Computed values

amorphous InGa₃Zn₂O₈ with an amorphous HfO₂ overlayer, Ga atom (bonded to 5 O at 1.83 to 2.11 Å; 2.2 Å from the defect's centre; 2.5 Å into the amorphous InGa3Zn2O8 from the interface) at an O vacancy (charge +2; 2.5 Å into the amorphous InGa3Zn2O8 from the interface) in a stack / HSE06 (remark: one small model of the interface; includes a wider rearrangement of the stack) / ground-state IAO charge of Ga 1.03 e